{"compound": "LaGd2Ni9 (10-10)", "space_group": "R-3m, No. 166", "method": "DFT (r2SCAN)", "surface formation energy [J m-2]": 1.70}